Computed values

[PBEsol+DMFT] LuCo3CuC (lutetium cobalt copper carbide) in P6/mmm, no. 191, at the lattice parameters of LaCo3CuC: largest paramagnetic-state d-shell local moment at long times = 0.271 μB, maximum instantaneous local moment of a d shell = 1.454 μB, quasiparticle mass renormalisation = 1.526
[PBEsol+DMFT] Cs2MgCoAg2S4 in C222, no. 21: largest paramagnetic-state d-shell local moment at long times = 2.821 μB, maximum instantaneous local moment of a d shell = 2.859 μB
[PBEsol+DMFT] beta-MoGe2 in I4/mmm, -1.5% uniaxial strain along [100]: largest paramagnetic-state d-shell local moment at long times = 0.000 μB, maximum instantaneous local moment of a d shell = 1.711 μB, quasiparticle mass renormalisation = 1.070
[PBEsol+DMFT] C4H12Br4CuN2 in C2/c: largest paramagnetic-state d-shell local moment at long times = 0.088 μB, maximum instantaneous local moment of a d shell = 0.341 μB, quasiparticle mass renormalisation = 1.034
[PBEsol+DMFT] TiN in F-43m: largest paramagnetic-state d-shell local moment at long times = 0.040 μB, maximum instantaneous local moment of a d shell = 1.404 μB, quasiparticle mass renormalisation = 1.150
[PBEsol+DMFT] In2CoNiBi2 in R3m, on the lattice of In2CoNiSb2: largest paramagnetic-state d-shell local moment at long times = 0.138 μB, maximum instantaneous local moment of a d shell = 1.338 μB, quasiparticle mass renormalisation = 1.234
[PBEsol+DMFT] rhombohedral LaCuO3, ε = -3% along [0001], all other strain components zero: largest paramagnetic-state d-shell local moment at long times = 0.107 μB, maximum instantaneous local moment of a d shell = 0.941 μB, quasiparticle mass renormalisation = 1.312
[PBEsol+DMFT] Cr4Al11 intermetallic in P-1, no. 2, +1.2% [100] uniaxial strain: largest paramagnetic-state d-shell local moment at long times = 1.627 μB, maximum instantaneous local moment of a d shell = 2.515 μB
[PBEsol+DMFT] CoTi2S4 (cobalt titanium sulfide) in C2/m, no. 12: largest paramagnetic-state d-shell local moment at long times = 0.906 μB, maximum instantaneous local moment of a d shell = 1.584 μB, quasiparticle mass renormalisation = 2.333
[PBEsol+DMFT] MnCu2Sn intermetallic in I4/mmm, no. 139 (remark: not the ground state): largest paramagnetic-state d-shell local moment at long times = 3.297 μB, maximum instantaneous local moment of a d shell = 3.461 μB
[PBEsol+DMFT] NbS2 in R-3m: largest paramagnetic-state d-shell local moment at long times = 0.159 μB, maximum instantaneous local moment of a d shell = 1.675 μB, quasiparticle mass renormalisation = 1.116
[PBEsol+DMFT] Fe2CoB2 in Immm, at 15 GPa: largest paramagnetic-state d-shell local moment at long times = 0.739 μB, maximum instantaneous local moment of a d shell = 1.873 μB, quasiparticle mass renormalisation = 1.850
[PBEsol+DMFT] Pd3Si4 (palladium silicide) in C2/m, no. 12, +3% biaxial strain parallel to (100): largest paramagnetic-state d-shell local moment at long times = 0.000 μB, maximum instantaneous local moment of a d shell = 0.764 μB, quasiparticle mass renormalisation = 1.008
[PBEsol+DMFT] NiTi2S4 (nickel titanium sulfide) in C2/m, no. 12, P = 2 GPa: largest paramagnetic-state d-shell local moment at long times = 0.201 μB, maximum instantaneous local moment of a d shell = 1.522 μB, quasiparticle mass renormalisation = 1.414
[PBEsol+DMFT] Co2CuIn2 in I4/mmm, +2.4% uniaxial strain along [100], other dimensions held: largest paramagnetic-state d-shell local moment at long times = 1.059 μB, maximum instantaneous local moment of a d shell = 1.639 μB, quasiparticle mass renormalisation = 3.434
[PBEsol+DMFT] K2CdTiO4 (potassium cadmium titanium oxide) in I-4, no. 82, +3.38% shear, axes [001] and [110]: largest paramagnetic-state d-shell local moment at long times = 0.000 μB, maximum instantaneous local moment of a d shell = 1.221 μB
[PBEsol+DMFT] Cr3GaC2 (chromium gallium carbide) in P63/mmc, no. 194, +1% [11-20] uniaxial strain: largest paramagnetic-state d-shell local moment at long times = 0.549 μB, maximum instantaneous local moment of a d shell = 1.984 μB, quasiparticle mass renormalisation = 1.484
[PBEsol+DMFT] MnFe3Co intermetallic in I4mm, no. 107: largest paramagnetic-state d-shell local moment at long times = 2.592 μB, maximum instantaneous local moment of a d shell = 3.038 μB
[PBEsol+DMFT] Sr2CoO2ClI in I4mm, no. 107: largest paramagnetic-state d-shell local moment at long times = 2.866 μB, maximum instantaneous local moment of a d shell = 2.895 μB
[PBEsol+DMFT] Mo3VS2Se6 in Pm, +2.4% biaxial strain in the (001) plane: largest paramagnetic-state d-shell local moment at long times = 0.404 μB, maximum instantaneous local moment of a d shell = 1.850 μB, quasiparticle mass renormalisation = 1.294
[PBEsol+DMFT] Ti6VCrMn8 in I4/mmm: largest paramagnetic-state d-shell local moment at long times = 0.363 μB, maximum instantaneous local moment of a d shell = 1.985 μB, quasiparticle mass renormalisation = 1.351
[PBEsol+DMFT] NbW in Cmmm: largest paramagnetic-state d-shell local moment at long times = 0.074 μB, maximum instantaneous local moment of a d shell = 1.711 μB, quasiparticle mass renormalisation = 1.047
[PBEsol+DMFT] rhodium metal (Rh): largest paramagnetic-state d-shell local moment at long times = 0.120 μB, maximum instantaneous local moment of a d shell = 1.322 μB, quasiparticle mass renormalisation = 1.221
[PBEsol+DMFT] SbNiF6 in R-3, at 4.5 GPa: largest paramagnetic-state d-shell local moment at long times = 1.900 μB, maximum instantaneous local moment of a d shell = 1.931 μB
[PBEsol+DMFT] Sc4Pd3In intermetallic in R-3m, no. 166: largest paramagnetic-state d-shell local moment at long times = 0.016 μB, maximum instantaneous local moment of a d shell = 0.753 μB, quasiparticle mass renormalisation = 1.006
[PBEsol+DMFT] FeNi2Ge in Fm-3m: largest paramagnetic-state d-shell local moment at long times = 2.454 μB, maximum instantaneous local moment of a d shell = 2.662 μB
[PBEsol+DMFT] MnGa2BiO8 (manganese gallium bismuth oxide) in Cmmm, no. 65, at the lattice parameters of MnGa2SbO8: largest paramagnetic-state d-shell local moment at long times = 2.234 μB, maximum instantaneous local moment of a d shell = 2.663 μB
[PBEsol+DMFT] CdCr2GeO6 in R3, on the lattice of CdCr2SnO6: largest paramagnetic-state d-shell local moment at long times = 2.955 μB, maximum instantaneous local moment of a d shell = 3.083 μB
[PBEsol+DMFT] MnBSn in P21/m, no. 11: largest paramagnetic-state d-shell local moment at long times = 0.910 μB, maximum instantaneous local moment of a d shell = 2.189 μB, quasiparticle mass renormalisation = 2.118
[PBEsol+DMFT] LaCoGe (lanthanum cobalt germanide) in P4/nmm, no. 129, -1.5% biaxial strain parallel to (001): largest paramagnetic-state d-shell local moment at long times = 0.362 μB, maximum instantaneous local moment of a d shell = 1.450 μB, quasiparticle mass renormalisation = 1.606
[PBEsol+DMFT] HfTi2PdNi3P4 in Pm, no. 6: largest paramagnetic-state d-shell local moment at long times = 0.091 μB, maximum instantaneous local moment of a d shell = 1.608 μB, quasiparticle mass renormalisation = 1.164
[PBEsol+DMFT] CoCu intermetallic in P-3m1, no. 164, P = 5 GPa: largest paramagnetic-state d-shell local moment at long times = 0.695 μB, maximum instantaneous local moment of a d shell = 1.581 μB, quasiparticle mass renormalisation = 1.981